Relaxed structures from a DFT study of Ag substituting for Al at the Σ5 (310)[001] symmetric tilt grain boundary in θ-CuAl2

They can include metastable forms and reference structures, such as a clean host or a free molecule. Learned potentials proposed many of the starting structures, and made any amorphous part.

A periodic cell (AgAl111Cu56), relaxed in r2SCAN with the first 28 atoms held:
168
Lattice="9.5995 0 0 -2.3999 9.4891 0 0 0 26.7024" pbc="T T T"
Cu 1.197 1.057 0
Cu 3.603 1.057 0
Cu 5.996 1.057 0
Cu 8.403 1.057 0
Al 0 3.394 0
Al 4.8 3.394 0
Al 2.4 5.23 0
Al 7.2 5.23 0
Al 0 6.384 0
Al 4.8 6.384 0
Al 2.4 8.301 0
Al 7.2 8.301 0
Al 0 8.804 1.514
Al 4.8 8.804 1.514
Al 2.4 2.554 1.641
Al 7.2 2.554 1.641
Cu -1.173 4.744 1.987
Cu 1.174 4.744 1.987
Cu 3.627 4.744 1.987
Cu 5.973 4.744 1.987
Cu -1.173 4.744 24.716
Cu 1.174 4.744 24.716
Cu 3.627 4.744 24.716
Cu 5.973 4.744 24.716
Al 2.4 2.554 25.062
Al 7.2 2.554 25.062
Al 0 8.804 25.188
Al 4.8 8.804 25.188
Al 0.001 0.734 2.246
Al 4.8 0.731 2.246
Al 2.399 6.95 2.275
Al 7.199 6.948 2.276
Al -0.006 3.119 3.519
Al 4.795 3.118 3.514
Al -0.004 6.305 3.617
Al 4.797 6.305 3.619
Cu -1.2 8.565 3.788
Cu 1.191 8.566 3.79
Cu 3.601 8.566 3.79
Cu 5.992 8.566 3.787
Al 2.394 1.313 4.077
Al 7.198 1.315 4.077
Al 2.395 4.505 4.213
Al 7.197 4.506 4.213
Al 2.386 6.941 5.383
Al 7.185 6.941 5.384
Al -0.007 0.608 5.451
Al 4.792 0.608 5.455
Cu 1.19 2.845 5.735
Cu 3.587 2.843 5.725
Cu 5.991 2.848 5.725
Cu 8.389 2.843 5.735
Al -0.015 5.093 6.006
Al 4.784 5.092 6.009
Al -0.013 8.293 6.049
Al 4.786 8.296 6.05
Al 2.378 1.209 7.282
Al 7.183 1.211 7.285
Al 2.382 4.425 7.345
Al 7.18 4.427 7.346
Cu -1.222 6.677 7.628
Cu 1.174 6.671 7.62
Cu 3.578 6.673 7.617
Cu 5.976 6.676 7.629
Al 2.377 8.915 7.886
Al 7.174 8.913 7.882
Al -0.02 2.557 7.972
Al 4.782 2.588 7.952
Al -0.032 4.996 9.135
Al 4.775 5.01 9.143
Al -0.017 8.2 9.287
Al 4.76 8.202 9.287
Cu 3.556 0.984 9.504
Cu 5.991 0.983 9.504
Cu 1.174 0.931 9.565
Cu 8.373 0.933 9.566
Al 2.364 3.197 9.73
Al 7.182 3.199 9.732
Al 2.374 6.341 9.818
Al 7.172 6.386 9.848
Al 4.772 2.539 11.044
Al -0.029 2.538 11.106
Ag 2.37 8.683 11.078
Al 7.171 8.769 11.121
Cu 1.199 4.737 11.361
Cu 3.548 4.739 11.376
Cu 5.993 4.749 11.38
Cu 8.339 4.744 11.362
Al -0.013 6.935 11.742
Al 4.757 6.929 11.738
Al 2.386 0.644 11.831
Al 7.16 0.636 11.828
Al 4.777 1.13 13.326
Al 2.313 3.079 13.346
Al 4.766 4.113 13.344
Al -0.033 1.157 13.358
Al 7.223 3.072 13.353
Al -0.03 4.348 13.36
Al 2.379 6.072 13.375
Al 7.157 6.073 13.366
Cu -1.235 8.411 13.368
Cu 1.165 8.396 13.444
Cu 3.575 8.383 13.443
Cu 5.976 8.402 13.367
Al 2.367 0.674 14.875
Al 7.176 0.663 14.878
Al -0.046 6.9 15.013
Al 4.783 6.883 15.009
Cu 3.544 4.693 15.329
Cu 5.99 4.696 15.322
Cu 1.197 4.713 15.364
Cu 8.337 4.711 15.356
Al -0.03 2.514 15.621
Al 4.771 2.488 15.629
Al 2.37 8.737 15.641
Al 7.169 8.734 15.61
Al 2.378 6.328 16.884
Al 7.166 6.336 16.873
Al 2.369 3.154 16.981
Al 7.168 3.158 16.979
Cu 1.175 0.898 17.151
Cu 3.566 0.901 17.159
Cu 5.979 0.903 17.157
Cu 8.369 0.901 17.154
Al -0.024 8.159 17.445
Al 4.773 8.156 17.435
Al -0.032 4.965 17.582
Al 4.772 4.961 17.566
Al -0.017 2.53 18.738
Al 4.785 2.533 18.738
Al 2.377 8.867 18.825
Al 7.171 8.872 18.83
Cu -1.222 6.639 19.093
Cu 1.176 6.633 19.098
Cu 3.58 6.633 19.093
Cu 5.976 6.63 19.087
Al 2.38 1.184 19.414
Al 7.182 1.183 19.415
Al 2.385 4.39 19.357
Al 7.187 4.389 19.356
Al -0.018 5.059 20.705
Al 4.783 5.059 20.705
Al -0.013 8.272 20.654
Al 4.789 8.271 20.651
Cu 1.193 2.819 20.974
Cu 3.591 2.814 20.972
Cu 5.993 2.819 20.974
Cu 8.39 2.815 20.974
Al -0.004 0.584 21.246
Al 4.798 0.582 21.241
Al 2.388 6.921 21.33
Al 7.186 6.923 21.328
Al 2.398 4.484 22.489
Al 7.197 4.486 22.488
Al 2.394 1.297 22.629
Al 7.195 1.298 22.63
Cu -1.197 8.554 22.915
Cu 1.194 8.555 22.917
Cu 3.603 8.554 22.914
Cu 5.994 8.555 22.917
Al 0.001 6.297 23.082
Al 4.801 6.296 23.082
Al -0.004 3.113 23.187
Al 4.796 3.112 23.187
Al 2.399 6.944 24.432
Al 7.199 6.945 24.433
Al 0.002 0.723 24.457
Al 4.802 0.722 24.457

A periodic cell (AgAl111Cu56), relaxed in r2SCAN with the first 28 atoms held:
168
Lattice="9.5995 0 0 -2.3999 9.4891 0 0 0 26.7024" pbc="T T T"
Cu 1.197 1.057 0
Cu 3.603 1.057 0
Cu 5.996 1.057 0
Cu 8.403 1.057 0
Al 0 3.394 0
Al 4.8 3.394 0
Al 2.4 5.23 0
Al 7.2 5.23 0
Al 0 6.384 0
Al 4.8 6.384 0
Al 2.4 8.301 0
Al 7.2 8.301 0
Al 0 8.804 1.514
Al 4.8 8.804 1.514
Al 2.4 2.554 1.641
Al 7.2 2.554 1.641
Cu -1.173 4.744 1.987
Cu 1.174 4.744 1.987
Cu 3.627 4.744 1.987
Cu 5.973 4.744 1.987
Cu -1.173 4.744 24.716
Cu 1.174 4.744 24.716
Cu 3.627 4.744 24.716
Cu 5.973 4.744 24.716
Al 2.4 2.554 25.062
Al 7.2 2.554 25.062
Al 0 8.804 25.188
Al 4.8 8.804 25.188
Al 0.001 0.728 2.245
Al 4.8 0.726 2.245
Al 2.399 6.949 2.273
Al 7.197 6.948 2.274
Al -0.003 3.114 3.518
Al 4.795 3.115 3.517
Al -0.003 6.301 3.618
Al 4.797 6.302 3.619
Cu -1.199 8.56 3.788
Cu 1.192 8.561 3.79
Cu 3.6 8.56 3.792
Cu 5.992 8.562 3.791
Al 2.398 1.304 4.078
Al 7.198 1.306 4.075
Al 2.397 4.495 4.216
Al 7.197 4.497 4.216
Al 2.387 6.933 5.382
Al 7.186 6.936 5.38
Al -0.007 0.592 5.463
Al 4.793 0.592 5.466
Cu 1.193 2.828 5.732
Cu 3.59 2.827 5.734
Cu 5.993 2.83 5.73
Cu 8.39 2.828 5.731
Al -0.013 5.074 6.004
Al 4.785 5.075 6.005
Al -0.013 8.286 6.051
Al 4.786 8.282 6.054
Al 2.381 1.194 7.297
Al 7.188 1.194 7.295
Al 7.184 4.406 7.347
Al 2.382 4.404 7.35
Cu 3.58 6.649 7.623
Cu 5.976 6.647 7.621
Cu -1.222 6.655 7.613
Cu 1.178 6.654 7.617
Al 2.38 8.886 7.884
Al 7.175 8.888 7.882
Al -0.016 2.546 7.971
Al 4.785 2.538 7.963
Al -0.028 4.989 9.127
Al 4.773 4.978 9.143
Al -0.028 8.172 9.265
Al 4.775 8.181 9.27
Cu 1.174 0.915 9.56
Cu 3.565 0.908 9.561
Cu 5.985 0.915 9.554
Cu 8.377 0.923 9.555
Al 2.368 3.173 9.735
Al 7.181 3.177 9.728
Al 2.381 6.364 9.84
Al 7.169 6.364 9.837
Al 4.775 2.539 10.988
Al -0.031 2.527 11.125
Al 7.172 8.744 11.102
Al 2.373 8.755 11.105
Cu 1.201 4.726 11.342
Cu 8.339 4.723 11.341
Cu 3.548 4.751 11.364
Cu 5.994 4.751 11.362
Al -0.031 6.928 11.698
Al 4.777 6.912 11.698
Al 7.195 0.64 11.826
Al 2.354 0.665 11.841
Al -0.035 1.138 13.355
Al 4.789 1.067 13.354
Al 2.22 3.105 13.363
Al 7.323 3.092 13.35
Ag 4.773 3.65 13.352
Al -0.033 4.516 13.354
Al 2.421 6.063 13.351
Al 7.116 6.064 13.351
Cu -1.234 8.402 13.354
Cu 1.169 8.397 13.353
Cu 3.576 8.376 13.354
Cu 5.978 8.385 13.352
Al 7.193 0.637 14.88
Al 2.351 0.664 14.867
Al -0.034 6.928 15.008
Al 4.776 6.911 15.008
Cu 3.546 4.752 15.34
Cu 5.991 4.751 15.343
Cu 1.199 4.728 15.365
Cu 8.336 4.724 15.365
Al -0.032 2.529 15.582
Al 7.168 8.746 15.605
Al 2.369 8.757 15.602
Al 4.77 2.538 15.718
Al 2.377 6.363 16.868
Al 7.165 6.363 16.87
Al 2.361 3.171 16.971
Al 7.175 3.176 16.979
Cu 1.17 0.915 17.143
Cu 3.56 0.907 17.147
Cu 5.981 0.914 17.15
Cu 8.372 0.923 17.151
Al -0.029 8.173 17.443
Al 4.776 8.181 17.434
Al -0.03 4.989 17.579
Al 4.77 4.976 17.563
Al -0.02 2.546 18.733
Al 4.784 2.538 18.741
Al 2.375 8.886 18.823
Al 7.169 8.888 18.824
Cu 3.578 6.649 19.082
Cu 5.974 6.646 19.085
Cu -1.224 6.657 19.094
Cu 1.175 6.652 19.089
Al 2.376 1.194 19.408
Al 7.184 1.193 19.41
Al 2.383 4.404 19.353
Al 7.185 4.405 19.357
Al -0.018 5.075 20.702
Al 4.78 5.073 20.699
Al -0.014 8.286 20.653
Al 4.788 8.281 20.65
Cu 1.191 2.83 20.971
Cu 3.588 2.825 20.969
Cu 5.992 2.83 20.974
Cu 8.389 2.827 20.972
Al -0.007 0.592 21.242
Al 4.796 0.591 21.238
Al 2.385 6.933 21.323
Al 7.184 6.934 21.326
Al 2.397 4.495 22.486
Al 7.198 4.497 22.488
Al 2.394 1.303 22.623
Al 7.194 1.304 22.628
Cu -1.197 8.56 22.913
Cu 1.193 8.562 22.915
Cu 3.602 8.559 22.912
Cu 5.993 8.561 22.916
Al 0 6.302 23.085
Al 4.801 6.301 23.082
Al -0.005 3.117 23.185
Al 4.795 3.117 23.185
Al 2.399 6.947 24.43
Al 7.199 6.947 24.431
Al 0.002 0.726 24.457
Al 4.802 0.726 24.457

A slab (AgAl111Cu56), relaxed in r2SCAN with the first 28 atoms held:
168
Lattice="9.5995 0 0 -2.3999 9.4891 0 0 0 38.23" pbc="T T F"
Cu -1.171 4.779 16.171
Cu 1.175 4.779 16.171
Cu 3.628 4.779 16.171
Cu 5.974 4.779 16.171
Al 2.402 2.585 16.505
Al 7.201 2.585 16.505
Al 0.002 8.845 16.641
Al 4.801 8.845 16.641
Al 0.002 6.408 18.136
Al 4.801 6.408 18.136
Cu 1.198 1.093 18.152
Cu 3.605 1.093 18.152
Cu 5.998 1.093 18.152
Cu 8.405 1.093 18.152
Al 0.002 3.423 18.158
Al 4.801 3.423 18.158
Al 2.402 5.254 18.166
Al 7.201 5.254 18.166
Al 2.402 8.339 18.163
Al 7.201 8.339 18.163
Al 0.002 8.835 19.67
Al 4.801 8.835 19.67
Al 2.402 2.576 19.808
Al 7.201 2.576 19.808
Cu -1.171 4.767 20.154
Cu 1.176 4.767 20.154
Cu 3.628 4.767 20.154
Cu 5.975 4.767 20.154
Al 2.413 0.144 6.518
Al 7.212 0.143 6.519
Al 0.012 6.918 6.592
Al 4.812 6.918 6.591
Cu -1.177 4.75 6.792
Cu 1.203 4.75 6.788
Cu 3.623 4.75 6.791
Cu 6.003 4.75 6.789
Al 2.414 8.764 7.139
Al 7.214 8.764 7.14
Al 0.012 2.618 7.183
Al 4.811 2.618 7.184
Al 2.41 3.216 8.347
Al 7.21 3.215 8.347
Al 2.414 6.343 8.287
Al 7.214 6.343 8.287
Cu 1.215 0.98 8.628
Cu 3.605 0.98 8.628
Cu 6.015 0.98 8.628
Cu 8.405 0.98 8.628
Al 0.018 5.066 9.022
Al 4.817 5.066 9.021
Al 0.012 8.25 8.978
Al 4.811 8.25 8.977
Al 0.005 2.604 10.167
Al 4.805 2.605 10.167
Al 2.412 8.931 10.276
Al 7.211 8.931 10.276
Cu -1.189 6.698 10.546
Cu 1.218 6.698 10.547
Cu 3.611 6.698 10.546
Cu 6.017 6.699 10.548
Al 2.412 4.452 10.759
Al 7.212 4.452 10.759
Al 2.407 1.226 10.881
Al 7.207 1.226 10.88
Al 0.008 5.128 12.143
Al 4.807 5.128 12.143
Al 0.009 8.323 12.115
Al 4.808 8.324 12.115
Cu 1.206 2.886 12.4
Cu 3.603 2.886 12.403
Cu 6.006 2.886 12.4
Cu 8.402 2.886 12.403
Al 0.005 0.638 12.689
Al 4.804 0.638 12.688
Al 2.412 6.975 12.778
Al 7.212 6.975 12.778
Al 2.4 4.541 13.942
Al 7.2 4.541 13.942
Al 2.403 1.351 14.064
Al 7.203 1.351 14.064
Cu -1.193 8.602 14.369
Cu 1.201 8.6 14.368
Cu 3.607 8.603 14.369
Cu 6.001 8.601 14.368
Al 0.003 6.339 14.54
Al 4.801 6.339 14.54
Al 0.003 3.156 14.627
Al 4.803 3.156 14.627
Al 0 0.771 15.909
Al 4.8 0.771 15.908
Al 2.402 6.984 15.892
Al 7.201 6.984 15.892
Al 0.001 0.75 20.407
Al 4.802 0.751 20.407
Al 2.401 6.972 20.433
Al 7.201 6.971 20.436
Al 0.005 3.14 21.678
Al 4.804 3.141 21.681
Al 0.001 6.321 21.789
Al 4.802 6.32 21.79
Cu -1.193 8.583 21.956
Cu 1.199 8.581 21.953
Cu 3.608 8.581 21.951
Cu 6 8.582 21.959
Al 2.403 1.33 22.244
Al 7.202 1.329 22.245
Al 2.402 4.533 22.385
Al 7.2 4.531 22.382
Al 0.005 0.619 23.631
Al 4.804 0.617 23.621
Al 2.409 6.958 23.564
Al 7.209 6.951 23.562
Cu 1.206 2.86 23.896
Cu 3.603 2.863 23.897
Cu 6.006 2.861 23.899
Cu 8.403 2.862 23.894
Al 0.006 5.109 24.179
Al 4.805 5.109 24.18
Al 0.007 8.295 24.214
Al 4.803 8.296 24.213
Al 2.407 1.215 25.432
Al 7.208 1.214 25.432
Al 2.406 4.428 25.538
Al 7.209 4.429 25.538
Cu -1.189 6.676 25.811
Cu 1.208 6.673 25.81
Cu 3.61 6.676 25.812
Cu 6.008 6.677 25.805
Al 2.405 8.911 26.042
Al 0.006 2.604 26.127
Al 4.804 2.603 26.13
Al 7.207 8.916 26.06
Al 0.008 5.014 27.339
Al 4.811 5.019 27.339
Al 0.014 8.219 27.468
Al 4.808 8.229 27.453
Cu 1.217 0.978 27.679
Cu 3.602 0.968 27.659
Cu 6.01 0.971 27.659
Cu 8.399 0.982 27.677
Al 2.41 3.208 27.948
Al 7.197 3.209 27.95
Al 2.402 6.388 28.05
Al 7.21 6.378 28.042
Al 0.004 2.53 29.243
Al 7.207 8.838 29.186
Al 2.409 8.854 29.2
Al 4.801 2.52 29.256
Cu -1.191 4.743 29.585
Cu 1.199 4.743 29.581
Cu 3.607 4.76 29.562
Cu 6.004 4.758 29.564
Al 2.43 0.655 29.945
Al 7.181 0.658 29.941
Al 0.007 6.97 29.881
Al 4.801 6.979 29.862
Al 2.415 6.365 31.046
Al 7.194 6.383 31.032
Al 2.431 3.077 31.117
Al 7.178 3.073 31.116
Cu -1.205 8.527 31.41
Cu 1.219 8.512 31.426
Cu 3.592 8.522 31.422
Cu 6.011 8.532 31.405
Al 0.001 1.201 31.628
Al 4.798 1.211 31.724
Al 0.005 3.908 31.703
Ag 4.803 3.847 31.818

A slab (AgAl111Cu56), relaxed in r2SCAN with the first 28 atoms held:
168
Lattice="9.5995 0 0 -2.3999 9.4891 0 0 0 38.23" pbc="T T F"
Cu -1.171 4.779 16.171
Cu 1.175 4.779 16.171
Cu 3.628 4.779 16.171
Cu 5.974 4.779 16.171
Al 2.402 2.585 16.505
Al 7.201 2.585 16.505
Al 0.002 8.845 16.641
Al 4.801 8.845 16.641
Al 0.002 6.408 18.136
Al 4.801 6.408 18.136
Cu 1.198 1.093 18.152
Cu 3.605 1.093 18.152
Cu 5.998 1.093 18.152
Cu 8.405 1.093 18.152
Al 0.002 3.423 18.158
Al 4.801 3.423 18.158
Al 2.402 5.254 18.166
Al 7.201 5.254 18.166
Al 2.402 8.339 18.163
Al 7.201 8.339 18.163
Al 0.002 8.835 19.67
Al 4.801 8.835 19.67
Al 2.402 2.576 19.808
Al 7.201 2.576 19.808
Cu -1.171 4.767 20.154
Cu 1.176 4.767 20.154
Cu 3.628 4.767 20.154
Cu 5.975 4.767 20.154
Al 2.412 0.143 6.518
Al 7.211 0.142 6.518
Al 0.011 6.917 6.591
Al 4.812 6.917 6.591
Cu -1.177 4.749 6.792
Cu 1.203 4.75 6.788
Cu 3.622 4.749 6.792
Cu 6.003 4.749 6.789
Al 2.413 8.763 7.14
Al 7.213 8.763 7.139
Al 0.011 2.617 7.183
Al 4.811 2.617 7.183
Al 2.409 3.215 8.347
Al 7.209 3.215 8.347
Al 2.414 6.342 8.287
Al 7.213 6.343 8.287
Cu 1.215 0.979 8.628
Cu 3.605 0.979 8.628
Cu 6.014 0.979 8.628
Cu 8.405 0.979 8.627
Al 0.017 5.065 9.021
Al 4.817 5.065 9.022
Al 0.012 8.248 8.977
Al 4.811 8.248 8.977
Al 0.005 2.604 10.166
Al 4.805 2.604 10.167
Al 2.411 8.931 10.276
Al 7.211 8.931 10.276
Cu -1.19 6.697 10.547
Cu 1.217 6.698 10.547
Cu 3.61 6.697 10.547
Cu 6.017 6.698 10.548
Al 2.412 4.451 10.758
Al 7.211 4.451 10.758
Al 2.406 1.226 10.88
Al 7.206 1.226 10.88
Al 0.007 5.128 12.143
Al 4.807 5.128 12.143
Al 0.009 8.324 12.115
Al 4.808 8.324 12.115
Cu 1.206 2.886 12.4
Cu 3.602 2.886 12.403
Cu 6.005 2.886 12.4
Cu 8.402 2.886 12.403
Al 0.004 0.638 12.688
Al 4.804 0.638 12.688
Al 2.412 6.975 12.778
Al 7.212 6.975 12.778
Al 2.4 4.54 13.942
Al 7.2 4.54 13.943
Al 2.402 1.351 14.064
Al 7.203 1.351 14.064
Cu -1.194 8.602 14.369
Cu 1.201 8.6 14.368
Cu 3.606 8.603 14.369
Cu 6.001 8.601 14.368
Al 0.002 6.339 14.54
Al 4.802 6.339 14.541
Al 0.003 3.156 14.627
Al 4.802 3.156 14.627
Al 0 0.771 15.909
Al 4.799 0.77 15.909
Al 2.402 6.984 15.892
Al 7.201 6.984 15.892
Al 0.002 0.747 20.407
Al 4.802 0.748 20.407
Al 2.402 6.971 20.434
Al 7.201 6.971 20.434
Al 0.005 3.139 21.678
Al 4.805 3.139 21.677
Al 0.003 6.319 21.793
Al 4.801 6.32 21.792
Cu -1.192 8.58 21.955
Cu 1.2 8.58 21.957
Cu 3.607 8.581 21.956
Cu 6 8.58 21.959
Al 2.403 1.327 22.238
Al 7.203 1.326 22.243
Al 2.401 4.529 22.382
Al 7.201 4.529 22.383
Al 0.007 0.616 23.628
Al 4.805 0.612 23.632
Al 2.411 6.951 23.564
Al 7.21 6.952 23.566
Cu 1.207 2.857 23.892
Cu 3.604 2.857 23.888
Cu 6.006 2.856 23.894
Cu 8.403 2.858 23.893
Al 0.006 5.107 24.182
Al 4.807 5.108 24.181
Al 0.007 8.297 24.217
Al 4.804 8.296 24.217
Al 2.409 1.22 25.44
Al 7.209 1.216 25.438
Al 2.408 4.431 25.516
Al 7.207 4.432 25.525
Cu -1.187 6.678 25.813
Cu 1.21 6.675 25.813
Cu 3.612 6.676 25.816
Cu 6.011 6.679 25.811
Al 0.006 2.601 26.128
Al 4.808 2.602 26.126
Al 2.406 8.913 26.062
Al 7.21 8.917 26.058
Al 0.011 5.015 27.339
Al 4.816 5.017 27.338
Al 0.018 8.222 27.466
Al 4.808 8.216 27.47
Cu 1.215 0.976 27.682
Cu 3.605 0.981 27.678
Cu 6.016 0.975 27.676
Cu 8.401 0.972 27.678
Al 2.405 3.223 27.905
Al 7.208 3.215 27.921
Al 7.206 6.364 28.048
Al 2.414 6.367 28.055
Al 0.002 2.53 29.238
Al 4.81 2.525 29.24
Al 2.414 8.829 29.192
Al 7.211 8.828 29.185
Cu -1.189 4.739 29.586
Cu 1.211 4.734 29.568
Cu 3.608 4.73 29.569
Cu 6.002 4.734 29.586
Al 2.418 0.619 29.924
Al 0.028 6.96 29.879
Al 4.787 6.966 29.884
Al 7.202 0.65 29.951
Al 7.207 6.4 31.008
Al 2.411 6.308 31.109
Al 7.209 3.094 31.167
Ag 2.404 2.907 31.36
Cu -1.198 8.526 31.415
Cu 1.227 8.498 31.422
Cu 3.591 8.51 31.421
Cu 6.02 8.533 31.411
Al -0.001 1.212 31.652
Al 4.811 1.196 31.653
Al 4.769 3.947 31.694
Al 0.046 3.959 31.694

A slab (AgAl111Cu56), relaxed in r2SCAN with the first 28 atoms held:
168
Lattice="9.5995 0 0 -2.3999 9.4891 0 0 0 38.23" pbc="T T F"
Cu -1.171 4.779 16.171
Cu 1.175 4.779 16.171
Cu 3.628 4.779 16.171
Cu 5.974 4.779 16.171
Al 2.402 2.585 16.505
Al 7.201 2.585 16.505
Al 0.002 8.845 16.641
Al 4.801 8.845 16.641
Al 0.002 6.408 18.136
Al 4.801 6.408 18.136
Cu 1.198 1.093 18.152
Cu 3.605 1.093 18.152
Cu 5.998 1.093 18.152
Cu 8.405 1.093 18.152
Al 0.002 3.423 18.158
Al 4.801 3.423 18.158
Al 2.402 5.254 18.166
Al 7.201 5.254 18.166
Al 2.402 8.339 18.163
Al 7.201 8.339 18.163
Al 0.002 8.835 19.67
Al 4.801 8.835 19.67
Al 2.402 2.576 19.808
Al 7.201 2.576 19.808
Cu -1.171 4.767 20.154
Cu 1.176 4.767 20.154
Cu 3.628 4.767 20.154
Cu 5.975 4.767 20.154
Al 2.411 0.14 6.518
Al 7.211 0.141 6.517
Al 0.006 6.914 6.591
Al 4.807 6.915 6.59
Cu -1.18 4.747 6.792
Cu 1.2 4.748 6.79
Cu 3.62 4.747 6.792
Cu 6 4.748 6.789
Al 2.413 8.761 7.14
Al 7.211 8.761 7.14
Al 0.009 2.615 7.182
Al 4.809 2.615 7.181
Al 2.408 3.213 8.347
Al 7.207 3.213 8.348
Al 2.412 6.341 8.287
Al 7.212 6.341 8.287
Cu 1.213 0.978 8.627
Cu 3.604 0.977 8.628
Cu 6.013 0.978 8.628
Cu 8.403 0.977 8.628
Al 0.015 5.064 9.022
Al 4.815 5.064 9.022
Al 0.01 8.246 8.977
Al 4.81 8.246 8.976
Al 0.004 2.602 10.166
Al 4.804 2.603 10.166
Al 2.41 8.93 10.277
Al 7.209 8.929 10.276
Cu -1.191 6.696 10.547
Cu 1.216 6.697 10.548
Cu 3.609 6.697 10.547
Cu 6.016 6.697 10.547
Al 2.411 4.45 10.758
Al 7.211 4.45 10.758
Al 2.406 1.224 10.88
Al 7.205 1.224 10.88
Al 0.007 5.127 12.143
Al 4.807 5.127 12.142
Al 0.008 8.322 12.115
Al 4.807 8.323 12.115
Cu 1.205 2.885 12.399
Cu 3.602 2.885 12.403
Cu 6.005 2.885 12.4
Cu 8.402 2.885 12.403
Al 0.004 0.637 12.688
Al 4.803 0.637 12.689
Al 2.411 6.974 12.778
Al 7.211 6.974 12.778
Al 2.399 4.54 13.942
Al 7.2 4.54 13.942
Al 7.202 1.35 14.065
Al 2.402 1.351 14.065
Cu -1.194 8.602 14.369
Cu 1.2 8.6 14.368
Cu 3.606 8.602 14.37
Cu 6 8.6 14.367
Al 0.002 6.338 14.54
Al 4.802 6.339 14.54
Al 0.003 3.156 14.627
Al 4.803 3.157 14.627
Al -0.001 0.77 15.908
Al 4.799 0.772 15.909
Al 2.401 6.984 15.893
Al 7.201 6.984 15.893
Al 0.002 0.752 20.405
Al 4.801 0.75 20.408
Al 2.4 6.974 20.434
Al 7.203 6.973 20.432
Al 0.009 3.14 21.68
Al 4.803 3.139 21.682
Al 0.003 6.324 21.788
Al 4.801 6.322 21.785
Cu -1.191 8.585 21.952
Cu 1.201 8.585 21.963
Cu 3.607 8.584 21.956
Cu 6 8.582 21.952
Al 2.407 1.331 22.248
Al 7.204 1.327 22.245
Al 2.404 4.532 22.385
Al 7.202 4.529 22.382
Al 0.008 0.619 23.626
Al 4.809 0.617 23.642
Al 2.409 6.959 23.562
Al 7.213 6.957 23.554
Cu 1.209 2.86 23.902
Cu 3.605 2.861 23.902
Cu 6.011 2.856 23.896
Cu 8.407 2.86 23.892
Al 0.013 5.111 24.18
Al 4.808 5.109 24.169
Al 0.004 8.301 24.219
Al 4.81 8.311 24.211
Al 2.411 1.216 25.454
Al 7.21 1.218 25.453
Al 2.408 4.438 25.529
Al 7.216 4.433 25.52
Cu -1.18 6.676 25.806
Cu 1.212 6.685 25.821
Cu 3.611 6.695 25.8
Cu 6.016 6.685 25.781
Al 7.222 8.922 26.049
Al 0.008 2.591 26.131
Al 4.809 2.576 26.125
Al 2.403 8.931 26.074
Al 4.816 5.017 27.265
Al 0.018 5.014 27.351
Al 4.825 8.243 27.423
Al 0.007 8.208 27.494
Cu 1.219 0.958 27.693
Cu 3.599 0.971 27.728
Cu 6.017 0.981 27.728
Cu 8.408 0.972 27.689
Al 2.379 3.2 27.918
Al 7.237 3.203 27.913
Al 7.229 6.368 28.023
Al 2.391 6.405 28.062
Al 4.809 2.61 29.201
Al 2.42 8.85 29.228
Al 7.202 8.809 29.19
Al 0.01 2.468 29.287
Cu 3.61 4.769 29.464
Cu 6.011 4.764 29.463
Cu 1.207 4.697 29.609
Cu 8.408 4.693 29.604
Al 4.81 6.972 29.8
Al 0.002 6.881 29.9
Al 2.412 0.632 30.017
Al 7.21 0.674 30.014
Al 2.535 3.148 31.154
Al 7.075 3.171 31.179
Al 2.469 6.221 31.19
Al 7.147 6.243 31.155
Cu -1.207 8.414 31.401
Cu 1.227 8.408 31.394
Cu 3.597 8.45 31.392
Cu 6.012 8.45 31.396
Ag 4.791 1.433 31.548
Al 0.026 1.093 31.662
Al 0.012 3.789 31.713
Al 4.802 4.512 31.722
